Formula; Symmetry; Theory; Result
C16H12N2O5Zn; P21; r²SCAN+rVV10; "hole mass (along b) 7.5 m_e; hole mass (at 6° from c) 8.1 m_e; hole mass (at 6° from the normal to the bc plane) 31 m_e"
Na2PrHoSe4; P2/m; r²SCAN+rVV10; "hole mass (at 2° from a) 0.83 m_e; hole mass (along b) 0.84 m_e; hole mass (at 2° from the normal to the ab plane) 1.4 m_e"
ordered Bi2Te1.5Se1.5; R3m; r²SCAN+rVV10; "hole mass (in the ab plane) 0.34 m_e; hole mass (along c) 0.48 m_e"
Y2Se3; Fddd; r²SCAN+rVV10; "hole mass (along b) 0.80 m_e; hole mass (along a) 0.84 m_e; hole mass (along c) 1.0 m_e"
C6H8N4O6S2; C2/c; r²SCAN+rVV10; "hole mass (along b) 2.0 m_e; hole mass (along a) 3.5 m_e"
GaPO4; C2221; DFT-r2SCAN; "hole mass (along a) 4.4 m_e; hole mass (along c) 5.2 m_e; hole mass (along b) 14 m_e"
C14H9CuNO5; P21; r²SCAN+rVV10; hole mass (along b) 26 m_e
C14H12S6; C2/c; r²SCAN+rVV10; "hole mass (at 14° from a) 0.81 m_e; hole mass (along b) 2.3 m_e; hole mass (at 14° from the normal to the ab plane) 5.0 m_e"
C12H24S4; P21; r²SCAN+rVV10; "hole mass (along b) 7.5 m_e; hole mass (at 2° from a) 7.7 m_e"
Cu4(NH3)(CN2)2; P63mc; DFT-r2SCAN; "hole mass (in the ab plane) 1.9 m_e; hole mass (along c) 1.3 m_e"
Tl2PbGeS4; P21/c; r²SCAN+rVV10; "hole mass (at 12° from c) 1.2 m_e; hole mass (along b) 1.4 m_e; hole mass (at 12° from the normal to the bc plane) 2.6 m_e"
Zn4MnTe5; Cm; r²SCAN+rVV10; "hole mass (at 5° from [10−1]) 0.45 m_e; hole mass (at 21° from the normal to the ab plane) 0.67 m_e; hole mass (along b) 1.2 m_e"
Hg2InAlCl4; Cm; r²SCAN+rVV10; "hole mass (at 2° from a) 0.081 m_e; hole mass (along b) 0.27 m_e; hole mass (at 2° from the normal to the ab plane) 5.9 m_e"
CoTiNbO6; P42nm; r²SCAN+U; "hole mass (in the ab plane) 1.9 m_e; hole mass (along c) 2.0 m_e"
Ti2Sn(PO4)3; R-3c; r²SCAN+U; "hole mass (in the ab plane) 28 m_e; hole mass (along c) 2.8 m_e"
Mo3Se2S4; P-6m2; r²SCAN+rVV10; "hole mass (in the ab plane) 0.90 m_e; hole mass (along c) 1.6 m_e"
Ba4RuRe2O12; R-3m; DFT-r2SCAN; hole mass (in the ab plane) 1.3 m_e
Na6OSe2; P-3m1; DFT-r2SCAN; "hole mass (in the ab plane) 1.6 m_e; hole mass (along c) 2.9 m_e"
montroydite (HgO); -; r²SCAN+rVV10; "hole mass (along b) 0.68 m_e; hole mass (along a) 1.4 m_e; hole mass (along c) 5.7 m_e"
K3Tb(PO4)2; P21/m; DFT-r2SCAN; "hole mass (at 4° from a) 7.4 m_e; hole mass (along b) 10 m_e; hole mass (at 4° from the normal to the ab plane) 17 m_e"
C21H30AgF6Sb; R3; r²SCAN+rVV10; "hole mass (in the ab plane) 7.3 m_e; hole mass (along c) 13 m_e"
C18H18N4NiO6; P-1; r²SCAN+rVV10; "hole mass (along [110]) 1.4 m_e; hole mass (at 18° from the normal to the ab plane) 31 m_e"
BiVO(PO4); P-1; r²SCAN+U; hole mass (at 3° from [111]) 28 m_e
C16H15N2O3P; P-1; r²SCAN+rVV10; "hole mass (at 11° from [10−1]) 8.7 m_e; hole mass (at 8° from the normal to the ac plane) 17 m_e; hole mass (at 23° from [101]) 33 m_e"